{"formula": "silanol-terminated SiO2 (α-cristobalite, (101) face) with 4.9 single ≡Si–OH sites per nm²", "case": "Zr atom (in C9H24N3Zr; bonded to 3 N, and to 2 O of the surface) of the adsorbed product of the step O-H* + Zr(NEtMe)4 → O-Zr(NEtMe)3* + HNEtMe, surface concentration Γ = 0.61 nm⁻²", "xc": "r²SCAN on r²SCAN+rVV10 geometries", "remark": "the product may have lower forms", "net Bader charge of the zirconium atom in the ground state [e]": 2.44, "final-state Bader charge of Zr, including the core-hole charge [e]": 2.39, "adsorbate Bader electron gain in the core-hole state (overstates charge transfer)": 0.21}
{"formula": "monoclinic ZnGaInO4", "sg": "P2/m, monoclinic", "case": "point defect Os_{Ga}, Ga and Zn ordered in rows, charge +3, spin 1, about Cs symmetry, nucleus: Ga with 4 O at 1.83 to 1.93 Å, 3.28 Å from the atom with the most spin", "xc": "r²SCAN on HSE06 geometries", "⁶⁹Ga quadrupolar coupling constant C_Q [MHz]": 17.3, "spin-up minus spin-down electron count in the atom's Voronoi cell [electrons]": 0.006}
{"formula": "gaseous Ge(NH2)2⁺", "case": "doublet, cation of: diamidogermanium", "xc": "ωB97X-D3(BJ)", "Ge Hirshfeld charge [e]": 0.73, "net Hirshfeld charge per NH₂ group [e]": 0.13, "Hirshfeld spin on Ge": 0.58, "Hirshfeld spin population on each NH2 ligand": 0.21}
{"formula": "wurtzite AlN co-doped with Ga (12.5% of cation sites) and Gd (12.5% of cation sites)", "case": "cell and ions relaxed to zero stress, single Al36Ga6Gd6N48 SQS cell", "xc": "r²SCAN+rVV10", "effective coordination number of Al": 4.0, "mean bond length of aluminum atoms [angstrom]": 1.904, "effective coordination number of Gd": 4.0, "mean bond length of gadolinium atoms [angstrom]": 2.215, "effective coordination number of Ga": 4.0, "mean bond length of gallium atoms [angstrom]": 1.968}
{"formula": "amorphous Ta2O5 with 4.7 OH/nm²", "case": "reaction O-H* + Ru(EtCp)2 → O-Ru(EtCp)* + EtCpH (Ru(EtCp)2 = bis(ethylcyclopentadienyl)ruthenium) at a full inhibitor layer of aniline (bound by aniline + OH* → C6H6N* + H2O; 3.9 per nm²), less one molecule per cell,, 1.27 nm² supercell, gas pressure 10 Pa", "xc": "transition-state theory on r²SCAN+rVV10", "remark": "not checked against measurements; crowded by its periodic images; from a constrained structure, not a true saddle; one patch of a glass that a learned potential made; the product can fall back, so it assumes a further step that takes 1 s; the slab has a lower form; with estimated vibrations", "log10 of the net rate per site in s⁻¹ at 150 °C, ignoring competing reactions": -19.5, "log10 of the net rate per site in s⁻¹ at 250 °C, ignoring competing reactions": -15.8, "log10 of the net rate per site in s⁻¹ at 350 °C, ignoring competing reactions": -12.5}
{"formula": "hexagonal MoC", "sg": "P-6m2, hexagonal", "case": "Ru in solid solution, rich conditions defined by equilibrium with the elemental solids or by vacancy formation energies falling to zero, other intermetallic or compound phases disregarded", "xc": "r²SCAN", "remark": "this method missed its lab check", "equilibrium activation energy for diffusion by the Mo vacancy mechanism, relative to its most stable site (Mo-rich limit) [eV]": 9.03, "C-rich equilibrium activation enthalpy of diffusion via V_Mo, with its most stable site as the zero of energy [eV]": 8.60}
{"formula": "fluorinated β-Ga2O3 (010) surface with an F coverage of 11.6 nm⁻²", "case": "ligand transfer F* + SiBr4 → Br* + SiFBr3, which hands Br to a top Ga atom (originally bonded to 3 F and 2 O), 1.37 nm² surface cell", "xc": "HSE06-D3(BJ)//r²SCAN+rVV10", "remark": "not checked against measurements; the surface is metastable, as it has a lower form", "adsorption energy of the unreacted molecule (negative = exothermic) [eV]": -0.95, "reaction energy ΔE = E(separated products) − E(separated reactants) [eV]": -1.02, "reaction energy from the separated reactants to the adsorbed products, before desorption [eV]": -1.70, "desorption energy of the gaseous reaction product [eV]": 0.68, "ΔE (separated reactants → separated products, most stable surface structure found) [eV]": -1.19}
{"formula": "gaseous In(allyl)2", "case": "name: bis(allyl)indium", "xc": "ωB97M-V without VV10//ωB97X-D3(BJ)", "remark": "not checked against measurements", "isotropic static electronic polarizability [Å³]": 20.6}
{"formula": "hexagonal Ti", "sg": "P63/mmc, hexagonal", "case": "point defect Co_{Ti}", "xc": "RPBE on r²SCAN geometries", "μ(Co) [μB]": 0.96}
{"formula": "the aqueous conversion of [MoCl3(OH)2(H2O)]⁻ (octahedral, triplet) to [MoOCl3(H2O)]⁻ (square pyramidal, singlet)", "case": "balanced by liquid water", "xc": "ωB97M-V/SMD//B3LYP-D4 with no outer waters", "remark": "not checked against measurements", "standard Gibbs energy change at 25 °C [kJ mol⁻¹]": 8.2}
{"formula": "a 5-atom Sn cluster on Ru(0001), with a quarter layer of O in hcp hollows (2×2)", "case": "lowest form found, unreacted with the surface", "xc": "PBEsol", "remark": "the same calculation in r2SCAN+rVV10 missed its lab check; the program warned about an electronic state", "mean adsorption energy per atom relative to free atoms (positive = exothermic) [eV]": 4.45}
{"formula": "Ti-alloyed polar Pca2₁ ZrO2 with Ti on 6.25% of cation sites", "case": "(111) thin film, in-plane biaxial strain +1%, one Zr30Ti2O64 quasirandom supercell, homogeneous ferroelectric switching along the polar/spacer layer-exchange path", "xc": "r²SCAN+rVV10", "mean distance moved by the anions relative to the cations [angstrom]": 0.521, "effective charge per anion over the polarisation reversal path [e]": -1.96}
{"formula": "GaN", "case": "point defect H_{i}, charge 0, spin 1/2, about C3v symmetry, nucleus: Ga with 4 N at 1.95 to 1.98 Å and 1 H at 2.05 Å, 2.05 Å from the atom with the most spin, mean of 3 alike", "xc": "PBEsol on HSE06 geometries", "remark": "this charge is never the stable one; the isotropic part lacks core polarization", "gallium-69 contact hyperfine constant [MHz]": -49.1, "Ga-69 dipolar hyperfine constant A_dip (A∥ = A_iso + 2A_dip) [MHz]": 4.19}
{"formula": "amorphous In-Ga oxide (In:Ga = 1:2)", "case": "O atom (neighbours Ga at 1.86 Å (which has 3 O), Ga at 1.89 Å (4 O), In at 2.20 Å (6 O); 3.07 Å from the defect) at an O vacancy (charge +1; the missing O was bonded to 4 Ga; nearest metals Ga at 1.9 Å, Ga at 2.3 Å, Ga at 2.3 Å, Ga at 2.4 Å and Ga at 3.2 Å)", "xc": "r²SCAN", "remark": "not checked against measurements; a learned potential made the glass; this form is never the stable one in HSE06", "contact hyperfine parameter for O-17 [MHz]": -32.2, "smallest-magnitude ¹⁷O A-tensor principal component [MHz]": -19.6, "principal ¹⁷O hyperfine coupling constant of intermediate magnitude [MHz]": -19.8, "largest-magnitude ¹⁷O A-tensor principal component [MHz]": -57.2}
{"formula": "gaseous Fe(CO)(NO)", "case": "name: carbonyl(nitrosyl)iron", "xc": "ωB97M-V//ωB97X-D3(BJ)", "remark": "spin-contaminated", "Fe 3d AO contribution to the excess-electron MO (optimized anion) [%]": 39, "C 2p AO contribution to the excess-electron MO (optimized anion) [%]": 28, "O 2p AO contribution to the excess-electron MO (optimized anion) [%]": 18, "N 2p AO contribution to the excess-electron MO (optimized anion) [%]": 8, "excess-electron orbital weight outside the occupied free-atom shells (relaxed anion) [%]": 6, "root-mean-square (RMS) radius of the orbital occupied by the extra electron in the geometry-optimized anion [angstrom]": 1.7}
{"formula": "exchange reaction ZnCl2(g) + BH3(g) → ZnHCl(g) + BH2Cl(g)", "xc": "collision-limit rate theory on ωB97M-V//ωB97X-D3(BJ)", "remark": "not checked against measurements; no saddle was found, and the real rate may be far lower", "upper-bound log₁₀[k_∞(100 °C)/(cm³ molec⁻¹ s⁻¹)]": -9.9, "upper-bound log₁₀[k_∞(200 °C)/(cm³ molec⁻¹ s⁻¹)]": -9.6, "upper-bound log₁₀[k_∞(300 °C)/(cm³ molec⁻¹ s⁻¹)]": -9.5, "upper-bound log₁₀[k_∞(400 °C)/(cm³ molec⁻¹ s⁻¹)]": -9.4}
{"formula": "reaction MoO2Cl2* + Zn* → MoO2Cl* + ZnCl* on Mo(110) precovered with 14.3 Zn per nm²", "case": "surface cell area 1.12 nm²", "xc": "rev-vdW-DF2", "remark": "the barrier may be too low, as DFT didn't follow the whole path; DFT didn't follow the whole path", "Mo-Cl separation at the saddle point for the dissociating bond [angstrom]": 2.94, "TS Cl···Zn distance (bond formation) [angstrom]": 2.44, "absolute value of the transition-state imaginary frequency, frozen slab [1/cm]": 51, "Q_ads^TS (Bader, net) [e]": -0.90, "E_ZPE(TS) − E_ZPE(IS) [eV]": -0.01}
{"formula": "Si–O bond cleavage in Si(OSiH3)3-OH (a cluster model of SiO2) by HF in aqueous solution", "case": "3 additional explicit H₂O, etchant at 1 mol L⁻¹, associative reaction path", "xc": "PBE0-D3(BJ)/SMD//B3LYP-D4", "remark": "this method missed its lab check", "Gibbs free energy of the reactant complex relative to the separated reactants at 25 °C [kJ mol⁻¹]": 19.4, "relative Gibbs free energy of TS1 (Si-F bond forming and 2 H transfers, 25 °C, separated reactants set to zero) [kJ mol⁻¹]": 63.7, "Gibbs free energy of the first intermediate (adduct) relative to the separated reactants at 25 °C [kJ mol⁻¹]": 53.2, "Gibbs free energy of TS2 (2 H transfers) relative to the separated reactants at 25 °C [kJ mol⁻¹]": 56.8, "G(INT2, adduct) − G(separated reactants) at 25 °C [kJ mol⁻¹]": 33.7, "Gibbs free energy of TS3 (Si-O bond cleavage) relative to the separated reactants at 25 °C [kJ mol⁻¹]": 47.1}
{"formula": "a shorted capacitor of tetragonal (P4mm) PbTiO3 (001) between Cr(001) electrodes", "case": "17 cation planes thick, ending in PbO, bcc Cr strained to fit the film, abrupt single-domain model", "xc": "PBEsol with a finer k-mesh on r²SCAN+rVV10 geometries", "remark": "the same calculation in r2SCAN+rVV10 missed its lab check; carriers spilled into the film in r2SCAN+rVV10, so barriers and fields reflect a pinned band edge, not the interface; includes any change in the interface's bonding", "ferroelectric modulation of the electron barrier height (polarisation away from minus towards the electrode) [eV]": -0.18}
{"formula": "Nb", "sg": "Im-3m", "case": "Zn migration by the vacancy mechanism, path: the lowest for long-range travel, on Nb's site, paired with a vacancy of Nb", "xc": "r²SCAN", "remark": "an unconfirmed saddle; the same calculation in PBEsol missed its lab check", "ΔP_min, lowest principal value of the transition-state elastic dipole tensor less the orientational average of the ground-state one (P > 0 for expansion) [eV]": -2.6, "ΔP_2 (ΔP_1 ≤ ΔP_2 ≤ ΔP_3), principal values of the saddle-point elastic dipole minus the orientation-averaged ground-state dipole, positive = expansive [eV]": 4.6, "max. principal value of the migration dipole tensor, transition state minus orientational average of the ground state (> 0 for expansion) [eV]": 4.6}
{"formula": "wurtzite GaN co-doped with Sr (8.33% of cation sites) and Ti (8.33% of cation sites)", "case": "stress-free, one Ga40Sr4Ti4N48 SQS, homogeneous ferroelectric reversal along the path through the layered-hexagonal nonpolar reference", "xc": "r²SCAN+rVV10", "mean distance moved by the anions relative to the cations [angstrom]": 1.266, "effective charge per anion over the polarisation reversal path [e]": -3.00}
{"formula": "cubic ZnSe", "sg": "F-43m, cubic", "case": "(111) coherent twin boundary, rotational twin, in-plane biaxial tension, ε = +2%, periodic array with 36 Å spacing", "xc": "HSE06 on r²SCAN geometries", "remark": "not checked against measurements; a shift away from the gap comes only from the repetition", "calculated band gap reduction [eV]": -0.012, "VBM shift relative to the perfect crystal [eV]": -0.005, "conduction band offset relative to the perfect crystal (positive upward) [eV]": 0.007}
{"formula": "aqueous In–N oxidation reaction between H2O2 and the In(OH)2(H2O)–NH2 molecular cluster model of InN", "case": "3 additional explicit water molecules, 1 M etchant, stepwise oxidation", "xc": "ωB97M-V/SMD//B3LYP-D4", "remark": "this method missed its lab check; probably too high, as this functional overestimates saddles with a long O-O bond; the metal has fewer neighbors than in many solids, so may react far more easily than its film; the metal may hold too few waters; ωB97M-V's barriers on metals are below measured ones", "free energy of activation ΔG_act (25 °C, max. rise from reactants or any prior minimum) [kJ mol⁻¹]": 142.2, "log10 of the reaction rate per bond in 1/s from the Eyring equation at 25 °C with 1 M etchant": -12.1}
{"formula": "Co–ligand bond scission in Co(CH3CH(CH3)NC(CH2)NCH(CH3)CH3)* forming Co* and CH3CH(CH3)NC(CH2)NCH(CH3)CH3* on CoSi2(111) with Si termination", "xc": "RPBE//rev-vdW-DF2", "remark": "the saddle has no imaginary mode on a rigid slab; DFT didn't follow the whole path; the saddle is mainly another motion than the bond's breaking", "activation energy from the adsorbed reactant [eV]": 0.77}
{"formula": "polar Pca2₁ HfO2 containing Cd on 3.12% of cation sites together with compensating O-site vacancies on 1.56% of O sites", "case": "zero stress, one Hf31CdO63 SQS supercell, coherent switching path through the t-phase", "xc": "LDA", "remark": "the same calculation in r2SCAN+rVV10 missed its lab check; real films switch at far lower fields", "E_c (intrinsic, max. path slope, forward) [MV/cm]": 15.1, "backward-switching intrinsic E_c, from the steepest gradient of the energy–polarization path [MV/cm]": 13.5}
{"formula": "Si dangling bond (backed by three N) near the interface of SiO2 on Si3N4", "case": "2.0 Å from interface 1 on the amorphous Si3N4 side", "xc": "HSE06", "remark": "one site in one model; this method missed its lab check", "energy of the vertical 0 → -1 charge transition level measured from the valence band edge of amorphous Si3N4 [eV]": 4.01, "E_relax after vertical transition (0 → -1) [eV]": 1.23, "energy of the vertical -1 → 0 charge transition level measured from the valence band edge of amorphous Si3N4 [eV]": 1.53, "E_relax after vertical transition (-1 → 0) [eV]": 1.25, "ΔQ = (Σ m_i ΔR_i²)^½ between charge states 0 and -1 [amu^½ Å]": 1.9}
{"formula": "the gas-phase oxidative addition Ir(acac)(CO) + HCl → IrH(acac)Cl(CO)", "case": "acac: acetylacetonate", "xc": "r²SCAN-D4//ωB97X-D3(BJ)", "remark": "the same calculation in ωB97M-V missed its lab check on transition metals' reaction enthalpies", "ΔH of reaction at 298 K [kJ mol⁻¹]": -210.2}
{"formula": "reaction SiCH2CHCH2* → CH2CHCH2* + Si* on Si-terminated IrSi(011) (axes b < a < c)", "xc": "optB88-vdW//rev-vdW-DF2", "remark": "not checked against measurements", "reaction energy relative to isolated adsorbed species, without coadsorbate interactions [eV]": 0.10}
{"formula": "aqueous-phase Ti–O bond scission by HF + H3O⁺ in the TiO2 model cluster Ti(OH)2F-OTi(OH)3", "case": "route starting with metal binding of the new group, in 1 M pre-associated etchant with 3 extra explicit solvent waters", "xc": "r²SCAN-D4/SMD//B3LYP-D4", "remark": "this method missed its lab check; includes the metal's uptake of water; the metal may hold too few waters; forms with a further bridge, which can be much lower, were left out", "Gibbs free energy of the reactant complex relative to the separated reactants at 25 °C [kJ mol⁻¹]": -8.8, "Gibbs free energy at 25 °C of intermediate Int1 (after the metal binds a new ligand other than water, before bond cleavage) referenced to the infinitely separated reactants [kJ mol⁻¹]": -64.5, "ΔG‡(TS2, H transfer) measured from the separated reactants at 25 °C [kJ mol⁻¹]": -35.7, "Gibbs free energy change at 25 °C from the separated reactants to the second intermediate, with the bond intact and a new non-water ligand on the metal center [kJ mol⁻¹]": -38.8, "Gibbs free energy of TS3 (Ti-O bond cleavage) relative to the separated reactants at 25 °C [kJ mol⁻¹]": -9.0, "relative Gibbs energy of the post-reaction complex (25 °C, separated reactants as zero) [kJ mol⁻¹]": -28.6}
{"formula": "clean (110) facet of W", "case": "reaction MoOCl4 → MoOCl3* + Cl* at a full inhibitor layer of 3-hexyne (bound by hexyne → C6H9* + ½ H2; 3.4 per nm²), 1.48 nm² supercell", "xc": "rev-vdW-DF2//r²SCAN+rVV10", "remark": "not checked against measurements; its electronic state is in doubt; the adsorbed precursor is ionized, so this holds only at about one per cell", "activation energy E_a referenced to the adsorbed state [eV]": 1.30}
{"formula": "cubic Cu", "sg": "Fm-3m, cubic", "case": "pair of substitutional In and Pt atoms on the Cu sublattice, supercell of 108 sites, pair distance 3.56 Å, ideal sites 3.57 Å apart, 4 shared host neighbours", "xc": "RPBE on rescaled r²SCAN geometries", "remark": "the same calculation in r2SCAN missed its lab check on indium's pairs in Cu and Ag", "binding energy (positive for attraction) [eV]": 0.034}
{"formula": "single Cr atom on free-standing monolayer 1H-MoTe2 with one Te of the top layer substituted by O", "xc": "HSE06+rVV10 on r²SCAN+rVV10 geometries", "remark": "the same calculation in r2SCAN+rVV10 missed its lab check", "binding energy at the most stable site, relative to the free atom (positive = bound) [eV]": 1.79, "transition-state energy for penetration relative to the free atom [eV]": -0.08, "energy at the most stable site relative to an adatom on the pristine sheet [eV]": -0.68, "energy of the penetration transition state referenced to the adatom on the pristine sheet [eV]": 1.02}